DFT results

Li2MgMn2O6 [C222_1] was studied in r2SCAN (remark: the magnetic order is undecided), where its net magnetic moment equals 0.00 μB per atom. Mn4Rh3Pt(01-15) [R-3m] was studied in r2SCAN, where its work function equals 4.22 eV. Sc2FeCo [I4/mmm] was studied in r2SCAN, where its volume equals 16.1 Å³ per atom. NaV4S8(0 0 1) [Cm] was studied in r2SCAN, where its surface energy equals 0.19 J/m². Ni3Mn2NbO8 [C2/m] was studied in r2SCAN+U, where its bulk modulus equals 161 GPa. Mo3Al4B2 [P-1] was studied in r2SCAN, where its formation energy equals -0.35 eV per atom. Zn3Fe2SiS8 [Aem2] was studied in r2SCAN, where its bulk modulus equals 46 GPa. Cu2Be2O5 [Pca2_1] was studied in r2SCAN, where its net magnetic moment equals 0.03 μB per atom. B4CN4 [P3m1] was studied in HSE06, where its calculated least direct gap equals 4.89 eV. Within r2SCAN, the (023) surface of Tc2MnB [Cmcm] is found to have a work function of 4.62 eV. Within r2SCAN, TaB6 [R-3m] (no spin) is found to have a formation energy of -0.19 eV per atom. Pd2CoSi [Pnma] was studied in r2SCAN, where its volume equals 13.7 Å³ per atom. Within r2SCAN, SrInAlO4 [I4mm] is found to have a net magnetic moment of 0.00 μB per atom. Tl3PbNi4O14 [R-3m] was studied in r2SCAN (remark: the magnetic order is undecided), where its net magnetic moment equals 0.05 μB per atom. YZrO2N [P6_3cm] was studied in diffusion Monte Carlo on cohesion (with LDA's fixed nodes, against r2SCAN), where its correction by diffusion Monte Carlo to the cohesive energy equals 0.11 eV per atom. Within HSE06, Cs2HgS2 [C2/m] is found to have a calculated band gap of 3.15 eV. Within r2SCAN, Pt2GaB2 [P2_1] is found to have a density of 12.98 g/cm³, an energy above competing phases of 99 meV/atom, a cohesive energy of 5.59 eV/atom and a states at Fermi level of 0.19 per eV per atom. zirconium dinitrate oxide (ZrO(NO3)2) [P2_1/c] was studied in r2SCAN+rVV10, where its formation energy equals -1.23 eV per atom. Mn2WO7 [Immm] was studied in r2SCAN+U+rVV10, where its formation energy equals -1.77 eV per atom. Within r2SCAN, KLaAg6Sc3SbO12 [P312] is found to have a volume of 15.3 Å³ per atom. Pd2Al3O7 [P3] was studied in r2SCAN, where its volume equals 9.8 Å³ per atom. NiSc2SbO6 [R-3] was studied in r2SCAN+U+rVV10, where its density equals 4.90 g/cm³ and its energy above competing phases equals 84 meV/atom. Within r2SCAN+rVV10, ZrWSe4 [P312] (remark: without spin-orbit coupling) is found to have a calculated band gap of 0.05 eV. The (101) surface of Zn9Be2Mn2As2Te10 [P-4m2] was studied in r2SCAN+rVV10, where its surface energy equals 0.58 J/m². Within r2SCAN+U, CaFe(CO3)2 [P-1] is found to have a formation energy of -2.06 eV per atom. Sn2C [Cmcm] was studied in r2SCAN, where its formation energy equals 0.36 eV per atom. Within r2SCAN+U, CuNi9O10 [P-1] is found to have a volume of 9.2 Å³ per atom. Within r2SCAN, NbIr2Zn [I4/mmm] is found to have a volume of 14.8 Å³ per atom. BiNbSb2Te6 [P31m] was studied in r2SCAN+rVV10 (remark: the magnetic order is undecided), where its net magnetic moment equals 0.06 μB per atom. Within r2SCAN+rVV10, Mg4InPSe4 [Pmn2_1] is found to have a formation energy of -1.22 eV per atom. Within r2SCAN, ordered Sn0.5Ge0.5O2 [I4_1/a] is found to have a density of 6.83 g/cm³ and a cohesive energy of 4.81 eV/atom. Within the learned potential PET-MAD, at its own relaxed structure and not DFT's, ScIn5S4 [I-4] is found to have a volume in a learned potential, at its own relaxed structure of 27.51 Å³ per atom, a formation energy in a learned potential, at its own relaxed structures of -0.700 eV per atom and an energy above rivals in a learned potential, at its own relaxed structures of 201 meV per atom.